Calculated properties

Ga2O3 (amorphous), O atom (bonded to 3 Ga; 3.54 Å from the defect) at an O vacancy (charge 0; the missing O was bonded to 3 Ga; nearest metals Ga at 1.6 Å, Ga at 1.7 Å, Ga at 1.8 Å, Ga at 3.2 Å and Ga at 3.4 Å) by DFT (r2SCAN) (remark: such values missed their lab check; a learned potential made the glass) -> C_Q(¹⁷O) 5.76 MHz, quadrupolar asymmetry 0.37
reaction Rh(acac)(cod)* + H* → Rh(cod)* + Hacac* on Rh(100), Hacac: acetylacetone (enol), acac: acetylacetonate, cod: 1,5-cyclooctadiene by optB88-vdW//rev-vdW-DF2 (remark: this method puts whole depositions too far uphill) -> ΔE_rxn (species adsorbed separately) -0.33 eV
In-Ga-Zn oxide (amorphous, 3:2:1 metal atomic ratio), In atom (bonded to 6 O; to 7 O without the defect; 2.64 Å from the defect) at an O vacancy (charge 0; the missing O was bonded to 3 In and 1 Ga; nearest metals Ga at 1.6 Å, In at 2.0 Å, In at 2.6 Å, In at 2.6 Å and In at 3.6 Å) by DFT (r2SCAN) (remark: not checked against measurements; a learned potential made the glass; with the core hole its sign may differ) -> initial-state chemical shift of the In 1s binding energy from its mean in the defect-free film 0.43 eV, initial-state contribution to the In 1s binding energy shift, referenced to the same atom with no defect present 0.13 eV
gaseous SiCl3(OSiH3), name: trichloro(siloxy)silane by binary-encounter-Bethe (BEB) theory on G0W0 levels//ωB97X-D3(BJ) (remark: not checked against measurements) -> Maxwell-averaged electron ionisation rate coefficient ⟨σv⟩ at T_e = 2 eV 2.2e-16 m³/s, Maxwell-averaged electron ionisation rate coefficient ⟨σv⟩ at T_e = 3 eV 2.5e-15 m³/s, Maxwell-averaged electron ionisation rate coefficient ⟨σv⟩ at T_e = 5 eV 2e-14 m³/s, Maxwell-averaged electron ionisation rate coefficient ⟨σv⟩ at T_e = 10 eV 1.2e-13 m³/s
amorphous Ga-Zn oxide (Ga:Zn = 1:1), Zn atom (bonded to 4 O; to 3 O without the defect; 3.94 Å from the defect) at an O vacancy with one H 3.9 Å away (charge -1; as H on metal; the missing O was bonded to 3 Ga; the metals nearest to the vacant site are Ga at 1.3 Å, Ga at 1.5 Å, Zn at 1.8 Å, Zn at 3.2 Å and Zn at 3.3 Å) by DFT (r2SCAN) (remark: not checked against measurements; a learned potential made the glass; metals trap two of the electrons; without the cell's charged background, about 0.2 eV higher per unit of positive charge; with the core hole its sign may differ) -> initial-state chemical shift of the Zn 1s binding energy from its mean in the defect-free film -0.24 eV, initial-state contribution to the Zn 1s binding energy shift, referenced to the same atom with no defect present -0.71 eV
baddeleyite-type HfO2, sulfur-carbon pair (S(O)–C(O)), charge +1, spin 1/2, on the O site with 3 Hf at a mean 2.08 Å and the O site with 3 Hf at a mean 2.08 Å, about C1 symmetry, nucleus: Hf with 6 O at 2.04 to 2.29 Å and 1 S at 2.62 Å, 3.44 Å from the atom with the most spin by PBEsol on HSE06 geometries -> Voronoi atomic spin population ρ 0.046 electrons
alpha-BeO, bismuth incorporated on the beryllium sublattice by r²SCAN with HSE06 band edges (remark: not converged with the cell's size; spin-orbit coupling matters here, and is left out; a charge may not be stable; an unsure finite-size correction; the host's gap may be too narrow) -> E(5−/4−) - E_VBM 9.28 eV, E_CBM - E(5−/4−) 0.29 eV
bare C54-TiSi2(001), surface Si atom (bonded to 2 Si and 3 Ti, and to S of the adsorbate; 0.1 Å below the adsorbate-free surface's top heavy atom) beside reacted SOCl2 (split into S (on Si and Ti), O (on Si and Ti) and 2 × Cl (on Ti)), coverage 0.64 per nm² by r²SCAN ΔSCF on r²SCAN+rVV10 geometries (remark: its lab check passed, but had no case like this; the thin slab distorts; the surface is metastable, as it has a lower form; other products may be lower) -> Si 2p3/2 binding energy (referenced to the Fermi level, calibrated to one measured line) 99.66 eV, binding energy offset of the silicon 2p3/2 photoemission peak from the substrate's own peak 0.68 eV, initial-state contribution to the substrate-referenced silicon 2p3/2 binding-energy shift 0.71 eV, relaxation contribution to the Si 2p3/2 chemical shift with respect to the substrate peak -0.03 eV
alpha-Al2O3, tungsten incorporated on the aluminum sublattice, total spin moment of 2 μB in the +1 charge state and 3 μB in the 0 charge state by DFT (r2SCAN) (remark: a lower state was found; this method missed its lab check) -> E(0/+) - E_VBM 3.57 eV, E_CBM - E(0/+) 3.58 eV
pristine Al(111), band of the symmetric Al-Mo stretch of Mo bonded to four Al, two Cl and O (mixed with the motion of the slab's own bonds; Mo-Cl stretch of Cl bonded to Mo; one mode per cell) at the reacting site after the step MoO2Cl2 → MoOCl2* + O*, in-plane cell area of 1.1 nm² by DFT (PBEsol) (remark: the product may have lower forms) -> average length of the stretching bonds 2.576 Å
subsurface Si_i in CuAl2(001) (θ phase, Al termination), 1.4 Si nm⁻², minimum-energy site for 2.15 Å ≤ depth ≤ 5 Å by rev-vdW-DF2 (remark: metastable, as a structure with a displaced host atom lies lower) -> maximum relaxation distance of any host atom 0.79 Å, strain energy in the host matrix 1.87 eV
amorphous InZnO_x (In/Zn = 2/1), In atom (bonded to 5 O; 3.56 Å from the defect) at an O vacancy (charge +2; the missing O was bonded to 3 In; nearest metals In at 2.0 Å, In at 2.3 Å, Zn at 3.3 Å, In at 3.3 Å and In at 3.6 Å) by LAK on r²SCAN geometries (remark: such values missed their lab check, which had only other elements; a learned potential made the glass; the structure isn't a minimum in HSE06; includes a lasting rearrangement of the glass) -> ¹¹⁵In nuclear quadrupole coupling constant (C_Q) 123 MHz
Si0.5Ge0.5(100), with OH on each dimer's Si and H on its Ge, on alternate sides of the row, N atom (in N2, which has no bond to the surface; bonded to N; accepting an H bond from O; one of 2 alike) of reacted N2O (split into N2 (with no bond to the surface) and O (on Si)), coverage 0.82 per nm² by r²SCAN ΔSCF on r²SCAN+rVV10 geometries (remark: not checked against measurements; one random arrangement of the alloy; other products may be lower) -> N 1s core-level shift in the initial-state approximation (referenced to N bonded to N in gas-phase N2O) 0.18 eV
amorphous In-Ga oxide (In:Ga = 2:1), Ga atom (bonded to 6 O; to 5 O without the defect; 3.41 Å from the defect) at an O vacancy (charge +2; the missing O was bonded to 2 In and 1 Ga; nearest metals Ga at 2.0 Å, In at 2.2 Å, In at 2.6 Å, In at 3.0 Å and Ga at 3.4 Å) by DFT (r2SCAN) (remark: such values missed their lab check; a learned potential made the glass) -> C_Q (e²qQ/h) of ⁷¹Ga -13.7 MHz, quadrupolar asymmetry 0.71
Ge–H bond cleavage in the germanium cluster model GeH(GeH3)2-H by NH2O⁻ in aqueous solution, 3 additional explicit water molecules, 1 M etchant, associative mechanism by PBE0-D3(BJ)/SMD//B3LYP-D4 (remark: this method missed its lab check; no saddle was found, so a constrained structure stands in for it) -> activation free energy from the separated reactants to the first transition state (Ge–O bond formation) at 25 °C 68.8 kJ mol⁻¹
extra Cl atom at an interstitial site near the amorphous Al2O3/amorphous InGaZnO4 interface, interface 1, 0.9 Å inside the a-InGaZnO4, the +1 charge state binding to 1 Ga and 1 Zn, the -1 state to 1 Ga and 1 Zn by DFT (r2SCAN) (remark: one site in one model; a metastable level in HSE06; the glass itself may hold the carrier; includes a wider rearrangement of the stack; involves a charge at which the stack's own anions bond to each other; the defect moves or rebonds away from this site; the same calculation in HSE06 missed its lab check) -> thermodynamic transition level ε(+1/0) relative to the valence band maximum of amorphous InGaZnO4 0.54 eV
interstitial O atom near the interface of Al2O3 with Al0.25Ga0.75N(0001), 0.5 Å into the Al0.25Ga0.75N from interface 1, the Ga face, (0001), of Al0.25Ga0.75N against Al2O3, bonded to 1 Al + 3 Ga at charge +2, bonded to 1 Al + 2 Ga at charge -2 by HISS (remark: one site in one model; shallow levels aren't counted; includes a wider rearrangement of the stack; the defect moves or rebonds away from this site; its depth differs with its charge) -> stable charge state q at E_F = E_V (Al0.25Ga0.75N) 2 e, charge state with the lowest formation energy for E_F at the CBM of Al0.25Ga0.75N -2 e
bare Mo(110), band of the Mo-C stretch of CH3 bonded to Mo and Si (mixed with the skeletal bend at Si bonded to three C and three Mo; one mode per cell) at the reacting site after the step SiHMe3 → SiMe3* + H*, 1.1 nm² cell by r²SCAN+rVV10 (remark: the product may have lower forms) -> average length of the stretching bonds 2.627 Å, longitudinal Cartesian force constant between the bonded atoms 1.4 eV/Å², relative contribution of the named vibration to the band 38 %
a single Nb adatom on Pd(100) by transition-state theory on PBEsol (remark: the same calculation in r2SCAN+rVV10 missed its lab check on barriers; the adatom is metastable, as it's lower once it enters or rearranges the surface; the prefactor is assumed, and may be tenfold off) -> per-path rate constant for adatom exchange with a surface atom at 25 °C 2e+07 s⁻¹, per-path rate constant for adatom exchange with a surface atom at 100 °C 2.3e+08 s⁻¹, per-path rate constant for adatom exchange with a surface atom at 250 °C 3.8e+09 s⁻¹, per-path rate constant for adatom exchange with a surface atom at 400 °C 1.8e+10 s⁻¹
gaseous Ni(allyl)(hfac), name: (allyl)(hexafluoroacetylacetonato)nickel by G0W0@ωB97X-D3(BJ)//ωB97X-D3(BJ) (remark: not checked against measurements) -> E_B of occupied level 19 (numbered from the HOMO, degenerate levels grouped) 15.9 eV, E_B of occupied level 20 (numbered from the HOMO, degenerate levels grouped) 16.5 eV, E_B of occupied level 21 (numbered from the HOMO, degenerate levels grouped) 16.9 eV, E_B of occupied level 22 (numbered from the HOMO, degenerate levels grouped) 16.9 eV, E_B of occupied level 23 (numbered from the HOMO, degenerate levels grouped) 17.1 eV, E_B of occupied level 24 (numbered from the HOMO, degenerate levels grouped) 17.1 eV
aqueous cleavage of the Si-H bond of Si(OH)-H on an edge of a ten-atom cage cut from silicon and capped with H, as on a (100) face (a cluster model of silicon) by F⁻ with NH4⁺, 3 more waters included explicitly, 1 mol dm⁻³ etchant with its components already associated, proceeds associatively by PBE0-D3(BJ)/SMD//B3LYP-D4 (remark: this method missed its lab check) -> Δ‡G at 25 °C (greatest increase from the reactants or any preceding local minimum) 67.9 kJ mol⁻¹, decadic logarithm of the Eyring–Polanyi rate per bond in s⁻¹ at 25 °C with the pre-formed etchant complex at 1 mol dm⁻³ 0.9
In-Ga-Zn oxide (amorphous, 1:1:4 metal atomic ratio), random atom, free of defects by HSE06 ΔSCF on r²SCAN geometries (remark: not checked against measurements; a learned potential made the glass) -> Zn 2p BE shift vs. the defect-free film's Zn mean (lowest of 12 sites) -0.58 eV, Zn 2p BE shift vs. the defect-free film's Zn mean (highest of 12 sites) 0.42 eV, 1σ scatter in ΔE_B(Zn 2p) over 12 sites 0.26 eV, mean Zn 2p binding energy of the 9 sites bound to 4 O minus that of all Zn atoms in the defect-free film 0.01 eV, mean Zn 2p binding energy of the 3 sites bound to 5 O minus that of all Zn atoms in the defect-free film -0.03 eV
cubic RuSi (Pm-3m, No. 221), palladium interstitial defect by optB86b-vdW on r²SCAN geometries (remark: not checked against measurements; it pushes an atom of Si off its site) -> dissolution energy of Pd, referenced to bulk Pd 6.87 eV
O-vacancy defect near the interface between HfO2 and Ge(001), d = 3.4 Å into a-HfO2 from interface #1, Ge(001) (upper face)/HfO2, site CN = 3 (to Hf) by DFT (r2SCAN) (remark: one site in one model; one charge is only metastable; includes a wider rearrangement of the stack; the defect moves or rebonds away from this site; a lower structure may be missing; the same calculation in HSE06 missed its lab check) -> Fermi energy relative to the Ge VBM at which charge states +2 and 0 are equally stable 0.27 eV
HF-induced splitting of Si(OH)3-OSi(OH)3 (SiO2 model cluster) at its Si–O bond under aqueous conditions, 2 additional explicit water molecules, 1 M etchant, associative mechanism by LC-ωPBE-D3(BJ)/SMD//B3LYP-D4 (remark: this method missed its lab check; the change with temperature is unreliable) -> per-bond log10 TST rate (rate in s⁻¹) for 1 M etchant at T = 80 °C 2.2
α-cristobalite SiO2(101) surface with 4.9 NH2 groups per nm², etch step (*O)3SiF + HCl(g) → (*O)2SiClF + *OH (HCl breaking the Si-O back bond), simulation cell of 1.63 nm² by transition-state theory on rev-vdW-DF2//r²SCAN+rVV10 (remark: r2SCAN+rVV10 missed its lab check on barriers; the surface is metastable, as it has a lower form) -> log10 of the forward rate per vacant site (s⁻¹) from the gas at a reactant partial pressure of 1 Torr and 25 °C -16.4, log10 of the forward rate per vacant site (s⁻¹) from the gas at a reactant partial pressure of 1 Torr and 250 °C -8.4, log10 of the forward rate per vacant site (s⁻¹) from the gas at a reactant partial pressure of 1 Torr and 600 °C -4.1
W (Im-3m), Pd on W's site at the ⟨100⟩ edge dislocation, Burgers vector ⟨100⟩, line along ⟨011⟩, glide plane (011), one defect per 8.9 Å of line by RPBE on PBEsol geometries (remark: the same calculation in r2SCAN missed its lab check) -> defect–dislocation binding energy, positive for attraction 1.59 eV
WSi2 (I4/mmm), 0.2 at.% excess W by PBEsol + transition-state theory with r²SCAN vibrations (remark: the same calculation in r2SCAN missed its lab check on diffusion in compounds; may not be converged with the cell's size; a lower path may exist) -> activation energy for net-transport (non-tracer) diffusion of Si along the c axis at 300 °C 1.91 eV, log10 D_Si (cm²/s) at 100 °C, ∥ c, net transport, not tracer -28.1, log10 D_Si (cm²/s) at 300 °C, ∥ c, net transport, not tracer -19.1, log10 D_Si (cm²/s) at 400 °C, ∥ c, net transport, not tracer -16.6
Ru (P63/mmc), randomly placed Pt atoms on Ru sites, 3.1 per 100 lattice sites by DFT (PBEsol) -> rms displacement u_rms of atoms from their lattice sites 0.02 Å, maximum principal strain relative to the perfect crystal at equal volume, in any cell, ±2 percentage points 0.1 %
wurtzite GaN (P63mc), Fe on Ga's site next to interstitial N, in its lowest form at each charge by DD-r²SCAN (remark: not checked against measurements) -> lowest eigenvalue of the elastic dipole tensor in charge state 0 (positive for lattice expansion) 7.8 eV, P_2 (q = 0), elastic dipole tensor eigenvalue with P_1 ≤ P_2 ≤ P_3 (positive for expansion) 12.0 eV, largest principal value of the elastic dipole tensor in charge state 0 (positive for lattice expansion) 22.1 eV
In-Ga-Zn oxide (amorphous, 5:1:6 metal atomic ratio), O atom (neighbours Ga at 2.07 Å (which has 4 O), In at 2.16 Å (4 O), In at 2.18 Å (5 O), Zn at 2.18 Å (5 O); 2.15 Å from the defect) at an O vacancy (charge 0; the missing O was bonded to 2 In and 1 Ga; nearest metals In at 1.6 Å, Ga at 1.7 Å, In at 2.4 Å, Zn at 3.3 Å and In at 3.6 Å) by HSE06 ΔSCF on r²SCAN geometries (remark: not checked against measurements; a learned potential made the glass; it may ionize in a larger cell) -> O 1s BE shift vs. mean O BE of the defect-free film 0.30 eV
gas-phase ligand exchange TaCp(CO)4 + AlH3 → TaH(CO)4 + AlH2Cp by r²SCAN-D4//ωB97X-D3(BJ) (remark: not checked against measurements) -> enthalpy of reaction at 298 K 217.0 kJ mol⁻¹